DFT results

At the PET-OMat-S (machine-learned potential) level, MoW2GeC4 (P3m1) (biaxially strained by +1% in the (11-20) plane, cell otherwise fixed) shows a lowest zone-centre optic mode frequency (negative when imaginary) of 46.74 cm-1. According to DFT-HSE06, ZnAgMg2Ba (I4mm) has an E_form of -0.18 eV atom⁻¹. At the DFT-r2SCAN level, AlCr6Ge (Pm-3) (in the Mo6AlGe lattice) shows an average nearest-neighbor distance ⟨dNN⟩ of 2.211 Å and an average nearest-neighbor distance at the 14-coordinate Cr site of 2.882 Å. According to SevenNet-0+D3(BJ) (machine-learned potential), PNO2F6 (Cmmm) (1.5 GPa) has a mean atomic volume of 11.7 Å³/atom. According to DFT-r2SCAN, Li2AuCu3 (P4/mmm) has a N(E) within ~0.2 eV of EF of 0.285 states/eV per atom. According to PET-OMAD-S (machine-learned potential), Pb3MgS2Se2 (Pmm2) has a lowest zone-centre optic mode frequency (negative when imaginary) of 28.28 cm-1. According to r²SCAN+SOC, Pd4Se (P-421c) (-2% biaxial strain in the (001) plane) has a mean atomic volume of 15.7 Å³/atom. According to DFT-PBEsol, Cd3LiCsO4 (Cm) has a mean atomic volume of 15.7 Å³/atom. At the PBEsol+DMFT level, CrGeS2 (R-3m) (remark: not the ground state) shows a maximum PM-phase persistent d-shell moment of 2.899 μB and a maximum instantaneous local moment of a d shell of 3.162 μB. At the DFT-HSE06 level, Al2Mn (P6/mmm) (remark: not the ground state) shows an E_form of 0.02 eV atom⁻¹. At the SG4 level, Zr6Ag3Al2In (Cmmm) shows an E_form of -0.27 eV atom⁻¹. According to HSEsol, TiGeO4 (I-4m2) (biaxial ε∥ = -1.2%, (001) plane) has a computed band gap of 4.11 eV. According to SevenNet-l3i5 (machine-learned potential), KHg2BSe2S2 (Pmn21) has an E_form of -0.41 eV atom⁻¹. According to MACE-MPA-0 (machine-learned potential), GaZr4Si (I422) has a mean atomic volume of 19.8 Å³/atom. According to revTPSS, ordered Sc0.75Ga0.25N (Pmmm) (biaxial ε∥ = +1.6%, (010) plane) has a computed direct gap Eg,dir of 0.498 eV. At the DFT-PBEsol level, Al2Zn2Y (I4/mmm) shows a bulk modulus K of 89 GPa. According to DFT-HSE06, BiMg2K3O6 (C2/m) has a mean atomic volume of 13.6 Å³/atom. According to DFT-HSE06, RuRh2Pt (I-4m2) has a N(E) within ~0.2 eV of EF of 0.883 states/eV per atom, a Fermi velocity averaged over the Fermi surface of 5.837 10⁵ m/s, a G_Hill of 180.6 GPa, an isotropic Young's modulus in the Voigt–Reuss–Hill (VRH) scheme of 453.3 GPa, a stiffness matrix element C11 of 497.3 GPa and a stiffness matrix element C12 of 214.8 GPa. At the HSE12s+SOC level, LaCaSe2 (R-3m) shows a N(E) within ~0.2 eV of EF of 0.351 states/eV per atom and a Fermi velocity averaged over the Fermi surface of 6.464 10⁵ m/s. According to r²SCAN+D3(BJ)-ATM, WCdCa2O6 (R3) (remark: without LO-TO splitting) has a highest Γ-point phonon frequency of 811 cm-1. At the HSE12 level, PdNb2 (I4/mcm) shows a mean atomic volume of 17.2 Å³/atom. According to vdW-DF2, Sn2ZrHfSe8 (P-1) has an E_form of -0.76 eV atom⁻¹. According to rSCAN, V2HfSrO8 (C2/m) has a mh* (harmonic average over directions) of 2.197 m₀. At the DFT-r2SCAN level, Li2In (I4/mmm) shows a N(E) within ~0.2 eV of EF of 0.237 states/eV per atom, a Fermi velocity averaged over the Fermi surface of 10.82 10⁵ m/s, a direction-averaged Drude plasma frequency of 6.811 eV, an ab-plane unscreened plasma frequency of 7.964 eV, a free-carrier plasma energy in the c direction of 3.511 eV and an orientation-averaged ρλ product of 12.42 10⁻¹⁶ Ω m².